crystal  symmetry  system  functional  remark  electron effective mass m* [mₑ]  experiment
cadmium cyanamide  R3̄m  -1.6% biaxial strain in the (0001) plane  DFT (PBEsol)  -  0.70  -
SrCaPb₂Se₄  Imma  -  DFT (PBEsol)  doubtful  0.25  -
Ga₅AlP₂As₄  Pmm2  -  SCAN  doubtful  0.09  -
ordered SrSe₀.₂₅Te₀.₇₅  Cmmm  -  PBEsol+D3  doubtful  0.35  -
chalcopyrite magnesium germanium arsenide  -  -1.2% biaxial strain in the (100) plane  TASK  doubtful  0.49  -
6H-zinc sulfide  -  +3% uniaxial strain along [11-20]  SCAN  -  0.19  unstrained ZnS (phase not stated): electron mass = 0.27 m_e
C10H9N3  P-1  -  r²SCAN+D3(BJ)  doubtful  5.04  -
C₉H₅N  P1̄  +1.5% biaxial strain in the (001) plane  r²SCAN+D3(BJ)  -  2.03  -
C₁₂H₈AuN₅O₃  C2  -  DFT-LDA  -  3.29  -
Tl₂LiAlH₆  Fm3̄m  -  LAK  -  0.32  -
HgZn₅Te₆  P3m1  -  DFT-LDA  -  0.05  -
OCl2  I41/amd  -  vdW-DF2  -  0.48  -
Zr₂N₂O  I4/mmm  +3% biaxial strain in the (100) plane, other dimensions held  SCAN+rVV10  doubtful  0.40  -
ScGa₂BN₄  R3m  -  HSE06 hybrid DFT  -  0.27  -
CaMgPH  R3̄m  -  MS-B86bl  -  0.49  -
InSnCrCl₆  P3  -  DFT-LDA  -  1.78  -
CrBrI2  Cmcm  -  r2SCAN meta-GGA  not the ground state  0.67  -
Pb₂ZnS₃  Immm  -  LAK  -  0.27  -
C₁₀H₁₂N₄O₅Se  P1  -  mBJ  doubtful  8.89  -
alpha-Bi2SeO5  Aem2  -  HSE06+D3(BJ)  doubtful  0.65  -
Pb₅HgO₆  C2/m  -  DFT (PBEsol)  -  0.18  -
CuGeF6  P-1  -  DFT (PBEsol)  doubtful: the gap is so narrow that the bands may be inverted  5.21  -
HMnOI  Pmc21  -1% biaxial strain in the (010) plane  r2SCAN meta-GGA  -  0.35  -
KCNS  Pbcm  +3% uniaxial strain along [100], other dimensions held  DFT (PBEsol)  -  0.85  -
TiSi₂O₆  C2  +1.8% shear strain between [001] and [010]  DFT-LDA  doubtful  5.81  -
Zn₂LuSbO₆  C2/m  -  r2SCAN meta-GGA  -  0.28  -
Cu6SnMoS8  F-43m  +3.6% shear strain between [110] and [001]  r2SCAN meta-GGA  -  0.22  -
CuGaTi₂O₆  R3  -  mBJ  doubtful  4.10  -
moganite (silica)  -  -1.5% uniaxial strain along [100]  MGGAC  -  0.50  SiO2 (amorphous): electron mass = 0.5 m_e (film, tunnelling effective mass, thermally grown thin oxide, Fowler-Nordheim tunnelling)
Ca₄As₂HBr  R3̄m  -  SCAN  -  0.62  -
InAl₃SbAs₃  P3m1  -  MS-B86bl  -  0.09  -
orthorhombic antimony selenide  Pnma  +1.5% shear strain between [001] and [010]  r²SCAN+D3(BJ)  -  0.36  unstrained Sb2Se3 (Pnma): electron mass = 2.2 m_e